compound; symmetry; system; functional; remark; step energy per repeat unit along the edge [meV]; E_step per unit length [meV/Å]
Pt; No. 225; close-packed B-type step (triangular microfacet) on the (111) surface, no reconstruction, monolayer-high, from the (221) vicinal surface with 8.0 Å wide terraces; r2SCAN+rVV10 on rescaled PBEsol geometries; this method missed its lab check; 332; 119.3
CoSi2; -; loosely packed step along the [11-2] direction on the (111) facet, CaF2-type, no reconstruction, vicinal (597) with 13.2 Å wide terraces ending in a complete Si-Co-Si trilayer, step one trilayer high, 2nd-lowest-energy edge (PBEsol, mid-range μ), stoichiometric, minimum edge CN = 5 on Si; r2SCAN+rVV10 on rescaled PBEsol geometries; this method missed its lab check; 1812; 278.8